r²SCAN predicts that the (010) face of In2AlP2As (Cm) (8.2 Å thick film) has a surface formation energy of 0.73 J m⁻².
PET-OMat-S (machine-learned potential) predicts that a 2D slab of WSeTe has a mean 2D Young's modulus of 90.70 N/m.
PET-OMat-S+D3(BJ) (machine-learned potential) gives Si2AsP (Cm) a lowest zone-centre optic mode frequency (negative when imaginary) of 79.50 1/cm.
SevenNet-0 (machine-learned potential) predicts that the (010) face of ScCu3In2O6 (C2/m) (14.8 Å thick film) has a surface formation energy of 0.73 J m⁻².
PET-OMat-S (machine-learned potential) gives Cd substituting for Pt in PtAsCu6 (Fm-3m) (1 in 4) an energy of substitution of 1.22 eV.
PW91 gives the (110) face of TaTi (Pm-3m) (11.6 Å thick film) a calculated energy gap of 0.00 eV.
LDA predicts that the (001) face of scheelite-type HfGeO4 (5.2 Å thick film) has an E_vac − E_VBM of 7.61 eV.
GGA-PBE predicts that B2NP (R3m) has a calculated energy gap of 0.31 eV.